Relaxed structures from a DFT study of interstitial Na at the Cd core of the 30° Shockley partial in CdTe (F-43m)

They can include metastable forms and reference structures, such as a clean host or a free molecule. Learned potentials proposed many of the starting structures, and made any amorphous part.

The defect in the perfect supercell (Cd288NaTe288, charge +1), relaxed in r2SCAN:
577
Lattice="24.0947 -22.7167 0 24.0947 22.7167 0 0 0 18.5481" pbc="T T T"
Te 24.092 -19.878 0
Cd 26.771 -18.931 0.001
Te 18.74 -16.08 0.001
Te 26.767 -16.093 0.001
Cd 21.418 -15.136 0.001
Cd 29.443 -15.149 0.001
Te 13.386 -12.3 0
Te 21.415 -12.299 0.001
Te 29.44 -12.309 0.001
Cd 16.063 -11.352 0.001
Cd 24.092 -11.355 0.001
Cd 32.114 -11.367 0.005
Te 16.063 -8.514 0
Te 24.09 -8.516 0
Te 32.098 -8.525 0.008
Cd 10.711 -7.57 0
Cd 18.739 -7.568 0
Cd 26.765 -7.571 0.001
Cd 34.755 -7.559 0.049
Te 10.708 -4.731 0
Te 18.739 -4.729 0
Te 26.771 -4.732 0
Cd 5.359 -3.786 0.001
Cd 13.386 -3.785 0
Cd 21.416 -3.784 0
Cd 29.444 -3.785 0.003
Cd 37.48 -3.786 0.01
Te 45.51 -0.951 0.005
Te 5.352 -0.948 0
Te 13.384 -0.944 0
Te 21.417 -0.944 0
Te 29.449 -0.947 0
Cd 0.005 0.002 0.002
Cd 8.032 -0.001 0
Cd 16.061 0 0
Cd 24.094 -0.002 0
Cd 32.122 0.002 0.001
Cd 40.13 0.042 0.048
Te 8.03 2.839 0.001
Te 16.062 2.842 0
Te 24.096 2.838 -0.001
Te 32.128 2.839 0
Te 40.154 2.869 0.008
Cd 10.707 3.783 0.001
Cd 18.739 3.782 0.001
Cd 26.774 3.782 0
Cd 34.802 3.789 0.003
Cd 42.838 3.802 0.005
Te 10.707 6.625 0
Te 18.741 6.627 0.001
Te 26.776 6.623 0
Te 34.806 6.626 0.001
Cd 13.384 7.565 0.002
Cd 29.454 7.569 0
Cd 37.48 7.58 0.001
Te 13.387 10.414 0.005
Te 29.453 10.409 0
Cd 24.108 11.348 0.002
Cd 32.132 11.358 0
Te 32.129 14.197 -0.001
Te 26.772 17.982 0.002
Cd 18.849 15.066 0.188
Cd 22.759 -18.925 2.319
Te 22.754 -16.088 2.319
Te 30.784 -16.092 2.319
Cd 17.401 -15.135 2.321
Cd 25.431 -15.143 2.32
Te 17.401 -12.298 2.319
Te 25.428 -12.304 2.319
Te 33.459 -12.309 2.32
Cd 12.049 -11.355 2.319
Cd 20.078 -11.352 2.32
Cd 28.103 -11.359 2.321
Te 12.049 -8.516 2.318
Te 20.077 -8.514 2.319
Te 28.098 -8.52 2.322
Te 36.147 -8.524 2.32
Cd 14.726 -7.568 2.318
Cd 22.753 -7.569 2.319
Cd 30.768 -7.571 2.33
Cd 38.814 -7.565 2.324
Te 6.693 -4.734 2.319
Te 14.724 -4.729 2.318
Te 22.755 -4.73 2.319
Te 30.789 -4.733 2.319
Te 38.817 -4.732 2.324
Cd 9.372 -3.786 2.318
Cd 17.401 -3.784 2.318
Cd 25.431 -3.786 2.319
Cd 33.462 -3.782 2.321
Cd 41.487 -3.784 2.323
Te 1.339 -0.945 2.32
Te 9.368 -0.946 2.318
Te 17.4 -0.944 2.318
Te 25.434 -0.947 2.318
Te 33.465 -0.946 2.318
Te 41.503 -0.95 2.319
Cd 4.019 0.002 2.319
Cd 12.046 -0.002 2.318
Cd 20.078 -0.001 2.319
Cd 28.109 -0.001 2.319
Cd 36.138 0.001 2.321
Cd 44.178 0.014 2.324
Te 4.014 2.84 2.319
Te 12.045 2.839 2.319
Te 20.078 2.841 2.319
Te 28.112 2.838 2.318
Te 36.143 2.838 2.319
Te 44.174 2.845 2.32
Cd 6.692 3.785 2.319
Cd 14.722 3.781 2.319
Cd 22.757 3.781 2.316
Cd 30.788 3.785 2.319
Cd 38.812 3.805 2.33
Te 14.722 6.624 2.32
Te 22.758 6.624 2.315
Te 30.791 6.623 2.318
Te 38.817 6.638 2.323
Cd 9.366 7.565 2.319
Cd 17.397 7.564 2.318
Cd 25.437 7.564 2.318
Cd 33.467 7.573 2.319
Te 17.395 10.414 2.317
Te 25.44 10.407 2.318
Te 33.467 10.411 2.318
Cd 12.036 11.349 2.325
Cd 20.088 11.289 2.33
Cd 28.119 11.356 2.318
Te 28.113 14.196 2.315
Cd 30.793 15.144 2.317
Cd 22.824 15.158 2.33
Te 22.752 17.989 2.317
Cd 25.439 18.936 2.318
Te 20.154 14.145 2.433
Te 24.094 -19.874 4.638
Cd 26.773 -18.927 4.637
Te 18.74 -16.087 4.637
Te 26.77 -16.09 4.637
Cd 21.417 -15.139 4.638
Cd 29.446 -15.145 4.637
Te 13.385 -12.3 4.639
Te 21.415 -12.302 4.638
Te 29.446 -12.305 4.637
Cd 16.062 -11.353 4.638
Cd 24.091 -11.355 4.638
Cd 32.12 -11.36 4.639
Te 16.062 -8.515 4.637
Te 24.09 -8.517 4.638
Te 32.127 -8.52 4.637
Cd 10.713 -7.569 4.636
Cd 18.738 -7.568 4.637
Cd 26.764 -7.57 4.642
Cd 34.8 -7.573 4.64
Te 10.708 -4.731 4.637
Te 18.739 -4.729 4.637
Te 26.772 -4.731 4.638
Te 34.803 -4.735 4.637
Te 42.838 -4.727 4.634
Cd 5.358 -3.784 4.636
Cd 13.386 -3.785 4.637
Cd 21.416 -3.785 4.637
Cd 29.447 -3.785 4.638
Cd 37.471 -3.779 4.648
Te 5.354 -0.946 4.637
Te 13.384 -0.945 4.637
Te 21.416 -0.945 4.637
Te 29.45 -0.947 4.638
Te 37.483 -0.945 4.637
Te 45.515 -0.943 4.638
Cd 0.005 0.007 4.639
Cd 8.032 0 4.637
Cd 16.061 -0.002 4.637
Cd 24.094 -0.004 4.636
Cd 32.124 0.001 4.639
Cd 40.158 0.005 4.64
Te 8.029 2.839 4.637
Te 16.061 2.84 4.637
Te 24.096 2.836 4.634
Te 32.127 2.838 4.638
Te 40.159 2.84 4.637
Cd 10.706 3.782 4.637
Cd 18.738 3.782 4.636
Cd 26.773 3.782 4.636
Cd 34.802 3.787 4.638
Cd 42.835 3.794 4.639
Te 10.705 6.624 4.638
Te 18.739 6.625 4.636
Te 26.776 6.622 4.636
Te 34.804 6.625 4.638
Cd 21.424 7.547 4.642
Cd 13.381 7.564 4.639
Cd 29.453 7.569 4.636
Cd 37.478 7.58 4.642
Te 13.383 10.408 4.638
Te 29.454 10.409 4.635
Cd 16.057 11.349 4.643
Cd 24.109 11.348 4.639
Cd 32.131 11.358 4.636
Te 16.058 14.193 4.634
Te 32.131 14.197 4.634
Cd 26.798 15.146 4.642
Te 26.772 17.984 4.636
Cd 21.425 18.939 4.643
Te 21.433 10.39 4.651
Te 24.121 14.19 4.651
Cd 18.72 15.159 4.68
Cd 22.759 -18.923 6.956
Te 22.755 -16.087 6.956
Te 30.784 -16.092 6.955
Cd 17.401 -15.139 6.956
Cd 25.433 -15.141 6.956
Te 17.4 -12.302 6.956
Te 25.431 -12.303 6.955
Te 33.461 -12.308 6.955
Cd 12.046 -11.353 6.956
Cd 20.077 -11.354 6.956
Cd 28.107 -11.357 6.955
Te 12.047 -8.515 6.956
Te 20.075 -8.516 6.955
Te 28.111 -8.518 6.955
Te 36.14 -8.525 6.956
Cd 14.724 -7.569 6.956
Cd 22.75 -7.569 6.955
Cd 30.786 -7.573 6.956
Cd 38.808 -7.573 6.956
Te 6.693 -4.731 6.956
Te 14.723 -4.73 6.955
Te 22.755 -4.73 6.955
Te 30.788 -4.734 6.956
Te 38.823 -4.735 6.956
Cd 9.371 -3.784 6.956
Cd 17.4 -3.785 6.956
Cd 25.432 -3.785 6.956
Cd 33.459 -3.786 6.956
Cd 41.494 -3.776 6.956
Te 1.34 -0.945 6.955
Te 9.369 -0.945 6.955
Te 17.4 -0.945 6.955
Te 25.433 -0.946 6.956
Te 33.468 -0.948 6.956
Te 41.501 -0.943 6.956
Cd 4.019 0.003 6.955
Cd 12.047 -0.001 6.956
Cd 20.076 -0.002 6.956
Cd 28.109 -0.001 6.956
Cd 36.14 0.005 6.956
Cd 44.178 0.01 6.956
Te 4.014 2.841 6.955
Te 12.045 2.839 6.956
Te 20.077 2.84 6.956
Te 28.111 2.838 6.956
Te 36.144 2.84 6.956
Te 44.175 2.844 6.956
Cd 6.692 3.785 6.956
Cd 14.722 3.781 6.956
Cd 22.758 3.768 6.955
Cd 30.787 3.785 6.956
Cd 38.819 3.789 6.956
Te 14.723 6.624 6.956
Te 22.765 6.609 6.955
Te 30.789 6.624 6.956
Te 38.82 6.626 6.956
Cd 9.365 7.567 6.956
Cd 17.4 7.561 6.956
Cd 25.44 7.562 6.956
Cd 33.465 7.572 6.956
Te 17.402 10.407 6.956
Te 25.445 10.404 6.956
Te 33.466 10.411 6.956
Cd 20.08 11.343 6.956
Cd 12.04 11.35 6.955
Cd 28.122 11.354 6.956
Te 20.094 14.187 6.955
Te 28.13 14.194 6.955
Cd 22.771 15.148 6.955
Cd 30.806 15.147 6.956
Te 22.761 17.985 6.956
Cd 25.443 18.935 6.956
Cd 18.72 15.159 9.231
Te 24.095 -19.874 9.274
Cd 26.774 -18.927 9.274
Te 18.74 -16.087 9.274
Te 26.77 -16.089 9.274
Cd 21.417 -15.139 9.274
Cd 29.446 -15.145 9.274
Te 13.385 -12.3 9.273
Te 21.415 -12.302 9.274
Te 29.446 -12.305 9.274
Cd 16.062 -11.353 9.273
Cd 24.091 -11.356 9.273
Cd 32.12 -11.36 9.272
Te 16.062 -8.515 9.274
Te 24.09 -8.517 9.273
Te 32.127 -8.52 9.275
Cd 10.713 -7.569 9.276
Cd 18.738 -7.568 9.274
Cd 26.764 -7.57 9.269
Cd 34.8 -7.573 9.273
Te 10.708 -4.731 9.274
Te 18.739 -4.729 9.274
Te 26.772 -4.731 9.274
Te 34.803 -4.735 9.275
Te 42.838 -4.727 9.277
Cd 5.358 -3.784 9.275
Cd 13.386 -3.785 9.274
Cd 21.416 -3.785 9.274
Cd 29.447 -3.785 9.274
Cd 37.471 -3.779 9.263
Te 5.354 -0.946 9.274
Te 13.384 -0.945 9.274
Te 21.416 -0.945 9.274
Te 29.45 -0.947 9.274
Te 37.483 -0.945 9.274
Te 45.515 -0.943 9.274
Cd 0.006 0.007 9.272
Cd 8.032 0 9.274
Cd 16.062 -0.002 9.274
Cd 24.094 -0.004 9.275
Cd 32.124 0.001 9.272
Cd 40.158 0.004 9.272
Te 8.029 2.839 9.274
Te 16.061 2.84 9.274
Te 24.096 2.836 9.277
Te 32.127 2.838 9.274
Te 40.159 2.84 9.275
Cd 10.706 3.782 9.274
Cd 18.738 3.782 9.274
Cd 26.773 3.782 9.275
Cd 34.802 3.787 9.274
Cd 42.835 3.794 9.272
Te 10.705 6.624 9.274
Te 18.74 6.626 9.275
Te 26.776 6.622 9.276
Te 34.804 6.625 9.274
Cd 21.424 7.547 9.269
Cd 13.381 7.564 9.272
Cd 29.453 7.569 9.275
Cd 37.478 7.58 9.269
Te 13.383 10.408 9.274
Te 21.433 10.39 9.261
Te 29.454 10.409 9.276
Cd 16.057 11.349 9.268
Cd 24.109 11.348 9.273
Cd 32.131 11.358 9.275
Te 16.059 14.193 9.277
Te 24.121 14.19 9.26
Te 32.13 14.197 9.278
Cd 26.798 15.146 9.269
Te 26.772 17.984 9.276
Cd 21.425 18.939 9.268
Te 20.155 14.144 11.477
Cd 22.759 -18.925 11.592
Te 22.754 -16.088 11.592
Te 30.785 -16.092 11.592
Cd 17.401 -15.135 11.59
Cd 25.431 -15.142 11.592
Te 17.401 -12.299 11.592
Te 25.428 -12.304 11.592
Te 33.459 -12.308 11.591
Cd 12.049 -11.355 11.592
Cd 20.078 -11.352 11.592
Cd 28.103 -11.359 11.59
Te 12.049 -8.516 11.594
Te 20.077 -8.514 11.592
Te 28.098 -8.52 11.589
Te 36.148 -8.524 11.593
Cd 14.726 -7.568 11.593
Cd 22.753 -7.569 11.592
Cd 30.768 -7.571 11.581
Cd 38.815 -7.565 11.588
Te 6.693 -4.733 11.592
Te 14.723 -4.729 11.593
Te 22.755 -4.73 11.592
Te 30.789 -4.733 11.593
Te 38.817 -4.732 11.588
Cd 9.372 -3.785 11.593
Cd 17.401 -3.784 11.593
Cd 25.431 -3.787 11.592
Cd 33.462 -3.782 11.59
Cd 41.487 -3.784 11.588
Te 41.503 -0.95 11.593
Te 1.339 -0.944 11.591
Te 9.368 -0.946 11.592
Te 17.4 -0.944 11.593
Te 25.434 -0.947 11.594
Te 33.465 -0.946 11.593
Cd 4.02 0.002 11.592
Cd 12.046 -0.001 11.593
Cd 20.078 -0.001 11.593
Cd 28.109 -0.001 11.592
Cd 36.137 0.002 11.59
Cd 44.179 0.013 11.587
Te 4.014 2.84 11.592
Te 12.045 2.84 11.592
Te 20.079 2.84 11.592
Te 28.112 2.838 11.593
Te 36.143 2.838 11.593
Te 44.174 2.845 11.591
Cd 6.692 3.785 11.592
Cd 14.722 3.781 11.592
Cd 22.757 3.781 11.595
Cd 30.788 3.785 11.592
Cd 38.812 3.805 11.581
Te 14.722 6.624 11.591
Te 22.758 6.624 11.596
Te 30.791 6.624 11.593
Te 38.817 6.638 11.589
Cd 9.366 7.566 11.592
Cd 17.397 7.564 11.593
Cd 25.438 7.564 11.594
Cd 33.467 7.573 11.592
Te 17.396 10.414 11.594
Te 25.44 10.407 11.593
Te 33.468 10.411 11.593
Cd 12.036 11.348 11.586
Cd 20.089 11.288 11.582
Cd 28.119 11.356 11.594
Te 28.113 14.196 11.596
Cd 30.793 15.145 11.595
Cd 22.826 15.158 11.582
Te 22.752 17.989 11.595
Cd 25.439 18.936 11.594
Cd 18.851 15.064 13.721
Te 24.092 -19.878 13.911
Cd 26.771 -18.931 13.91
Te 18.74 -16.081 13.91
Te 26.767 -16.093 13.91
Cd 21.418 -15.136 13.91
Cd 29.444 -15.149 13.91
Te 13.386 -12.3 13.911
Te 21.415 -12.299 13.911
Te 29.44 -12.309 13.909
Cd 16.063 -11.352 13.911
Cd 24.092 -11.355 13.91
Cd 32.113 -11.366 13.906
Te 16.063 -8.514 13.911
Te 24.09 -8.516 13.911
Te 32.098 -8.525 13.904
Cd 10.711 -7.57 13.911
Cd 18.739 -7.568 13.911
Cd 26.765 -7.571 13.91
Cd 34.755 -7.56 13.864
Te 42.821 -4.753 13.933
Te 10.708 -4.731 13.911
Te 18.739 -4.729 13.911
Te 26.771 -4.732 13.911
Te 34.807 -4.729 13.915
Cd 5.359 -3.786 13.91
Cd 13.386 -3.784 13.911
Cd 21.416 -3.784 13.911
Cd 29.445 -3.785 13.909
Cd 37.48 -3.786 13.901
Te 37.478 -0.951 13.915
Te 45.509 -0.952 13.907
Te 5.353 -0.947 13.911
Te 13.384 -0.944 13.911
Te 21.417 -0.944 13.911
Te 29.449 -0.947 13.911
Cd 0.004 0.002 13.909
Cd 8.032 -0.001 13.911
Cd 16.062 0 13.911
Cd 24.094 -0.002 13.911
Cd 32.122 0.002 13.91
Cd 40.13 0.042 13.863
Te 8.03 2.839 13.911
Te 16.062 2.842 13.911
Te 24.096 2.838 13.912
Te 32.128 2.839 13.911
Te 40.154 2.869 13.904
Cd 10.707 3.783 13.91
Cd 18.74 3.781 13.91
Cd 26.773 3.782 13.911
Cd 34.802 3.789 13.909
Cd 42.838 3.801 13.906
Te 10.707 6.626 13.911
Te 18.741 6.626 13.909
Te 26.776 6.623 13.912
Te 34.805 6.626 13.911
Cd 13.384 7.565 13.909
Cd 21.42 7.564 13.915
Cd 29.454 7.569 13.911
Cd 37.48 7.58 13.91
Te 13.388 10.414 13.906
Te 21.422 10.413 13.92
Te 29.453 10.409 13.911
Cd 16.065 11.346 13.918
Cd 24.108 11.348 13.909
Cd 32.131 11.358 13.911
Te 16.076 14.215 13.933
Te 24.096 14.192 13.919
Te 32.129 14.197 13.912
Cd 26.781 15.144 13.915
Te 26.772 17.982 13.91
Cd 21.427 18.93 13.918
Cd 22.769 -18.913 16.23
Te 22.758 -16.079 16.23
Te 30.776 -16.1 16.23
Cd 17.402 -15.135 16.23
Cd 25.436 -15.138 16.23
Te 17.401 -12.299 16.23
Te 25.43 -12.301 16.23
Te 33.439 -12.323 16.23
Cd 12.049 -11.354 16.23
Cd 20.078 -11.352 16.23
Cd 28.105 -11.358 16.229
Te 35.998 -8.571 16.231
Te 12.048 -8.516 16.23
Te 20.077 -8.514 16.23
Te 28.102 -8.519 16.23
Cd 38.595 -7.651 16.227
Cd 14.725 -7.568 16.23
Cd 22.753 -7.569 16.23
Cd 30.773 -7.57 16.23
Te 38.846 -4.751 16.229
Te 6.692 -4.733 16.23
Te 14.724 -4.729 16.229
Te 22.755 -4.73 16.23
Te 30.784 -4.733 16.23
Cd 9.371 -3.786 16.23
Cd 17.401 -3.784 16.229
Cd 25.431 -3.786 16.23
Cd 33.452 -3.781 16.23
Cd 41.498 -3.548 16.227
Te 1.335 -0.946 16.23
Te 9.368 -0.946 16.229
Te 17.401 -0.943 16.23
Te 25.433 -0.946 16.23
Te 33.464 -0.946 16.23
Te 41.496 -0.793 16.23
Cd 4.018 -0.001 16.229
Cd 12.046 -0.001 16.23
Cd 20.078 0 16.23
Cd 28.108 -0.001 16.23
Cd 36.134 0.011 16.23
Cd 44.229 0.042 16.23
Te 4.011 2.837 16.229
Te 12.045 2.84 16.23
Te 20.078 2.842 16.23
Te 28.113 2.838 16.23
Te 36.142 2.843 16.23
Te 44.181 2.868 16.23
Cd 6.689 3.778 16.23
Cd 14.721 3.781 16.23
Cd 22.757 3.78 16.23
Cd 30.788 3.786 16.23
Cd 38.813 3.801 16.23
Te 14.721 6.626 16.23
Te 22.761 6.623 16.23
Te 30.791 6.624 16.23
Te 38.819 6.635 16.23
Cd 9.357 7.552 16.23
Cd 17.4 7.552 16.229
Cd 25.44 7.565 16.23
Cd 33.468 7.573 16.23
Te 17.401 10.405 16.23
Te 25.438 10.408 16.23
Te 33.468 10.411 16.23
Cd 12.026 11.291 16.23
Cd 20.072 11.349 16.23
Cd 28.119 11.354 16.23
Te 20.053 14.217 16.229
Te 28.115 14.194 16.23
Cd 30.794 15.144 16.23
Cd 22.764 15.153 16.23
Na 17.398 16.091 16.23
Te 22.762 17.985 16.23
Cd 25.451 18.936 16.23
Te 42.821 -4.751 18.525
Te 34.807 -4.729 18.544
Te 37.478 -0.952 18.544
Cd 21.42 7.564 18.544
Te 21.422 10.413 18.541
Cd 16.064 11.348 18.542
Te 16.074 14.215 18.525
Te 24.096 14.192 18.541
Cd 26.781 15.144 18.544
Cd 21.426 18.931 18.542
